compound	theory	remark	refractive index at 633 nm
non-crystalline 47.1In2O3–30.9ZnO–22.1SnO2 (mol%)	r2SCAN with HSE06's shift	a learned potential made the glass	2.129
amorphous B40H27C23N10 at 1.783 g/cm³	r2SCAN with HSE06's shift	a learned potential made the glass; this method failed a lab check: refractive index	2.342